- ZnGaAl (space group #216): PBEsol density of states N(E) averaged over approximately EF ± 0.2 eV 0.315 states/eV per atom, average band velocity magnitude at EF 11.47 10⁵ m/s, GH 18.50 GPa, Hill Young's modulus EH 51.00 GPa, single-crystal elastic constant C11 86.17 GPa, single-crystal elastic constant C12 61.82 GPa
- Ca2AuMg (space group #123), on the lattice of Ca2AuAg: LDA density of states N(E) averaged over approximately EF ± 0.2 eV 0.729 states/eV per atom, average band velocity magnitude at EF 4.913 10⁵ m/s
- Ti2WCu (space group P4/mmm): PBEsol density of states N(E) averaged over approximately EF ± 0.2 eV 0.952 states/eV per atom, average band velocity magnitude at EF 3.375 10⁵ m/s, GH 60.06 GPa, Hill Young's modulus EH 160.5 GPa, single-crystal elastic constant C11 243.8 GPa, single-crystal elastic constant C12 153.9 GPa
- NbPt3 (space group #221), -0.5% biaxial strain in the (001) plane: BEEF-vdW density of states N(E) averaged over approximately EF ± 0.2 eV 1.443 states/eV per atom, average band velocity magnitude at EF 2.250 10⁵ m/s, strain energy Es 0.754 meV/atom, average in-plane stress (tensile positive) -1.473 GPa
- Ta2Pb (space group I4/mmm), -1.2% biaxial strain in the (110) plane: TM density of states N(E) averaged over approximately EF ± 0.2 eV 0.406 states/eV per atom, average band velocity magnitude at EF 5.201 10⁵ m/s, strain energy Es 6.238 meV/atom, average in-plane stress (tensile positive) -4.275 GPa
- LaNi2Ga2 (space group I4/mmm): HSE06 density of states N(E) averaged over approximately EF ± 0.2 eV 0.666 states/eV per atom
- SnPtGe (space group #216), on the lattice of SnCoGe: PBEsol density of states N(E) averaged over approximately EF ± 0.2 eV 0.384 states/eV per atom, average band velocity magnitude at EF 6.928 10⁵ m/s, direction-averaged ωp 5.716 eV, direction-averaged resistivity scaling figure of merit (ρ0λ) 12.95 10⁻¹⁶ Ω m²
- ZrVB4 (space group #71), on the lattice of TaVB4: r2SCAN density of states N(E) averaged over approximately EF ± 0.2 eV 0.308 states/eV per atom, direction-averaged ωp 5.575 eV, direction-averaged resistivity scaling figure of merit (ρ0λ) 9.728 10⁻¹⁶ Ω m²
- Ti5Pd (space group #65): PBEsol density of states N(E) averaged over approximately EF ± 0.2 eV 1.351 states/eV per atom
- Y2NiAg (space group #38): LDA density of states N(E) averaged over approximately EF ± 0.2 eV 0.694 states/eV per atom, average band velocity magnitude at EF 4.092 10⁵ m/s
- Ba2AuSi (space group #160): r2SCAN density of states N(E) averaged over approximately EF ± 0.2 eV 0.646 states/eV per atom, average band velocity magnitude at EF 3.324 10⁵ m/s, direction-averaged ωp 2.424 eV, in-plane Drude plasma frequency 2.822 eV, intraband plasma frequency ωp (E ∥ c) 1.305 eV, ρλ figure of merit for c-axis transport 95.40 10⁻¹⁶ Ω m²
- Cu4S3O (space group #121), at 7.5 GPa: PBEsol density of states N(E) averaged over approximately EF ± 0.2 eV 0.416 states/eV per atom
- LaTiNi2Zn (space group I-4m2): PBEsol density of states N(E) averaged over approximately EF ± 0.2 eV 1.172 states/eV per atom, GH 15.49 GPa, Hill Young's modulus EH 44.34 GPa, single-crystal elastic constant C11 124.9 GPa, single-crystal elastic constant C12 104.5 GPa, single-crystal elastic constant C13 90.68 GPa
- AgCu2SbTe4 (space group #121), +0.75% biaxial strain in the (110) plane: r2SCAN density of states N(E) averaged over approximately EF ± 0.2 eV 0.181 states/eV per atom, strain energy Es 0.877 meV/atom, average in-plane stress (tensile positive) 0.617 GPa
- RbCO3 (space group #167), -1.2% biaxial strain in the (11-20) plane: HSE06 (remark: doubtful: the average over energy may be far from the value at the Fermi level itself, and can even change the other way) density of states N(E) averaged over approximately EF ± 0.2 eV 1.081 states/eV per atom
- NbPt2Zn3 (space group P4/mmm): AM05 density of states N(E) averaged over approximately EF ± 0.2 eV 0.325 states/eV per atom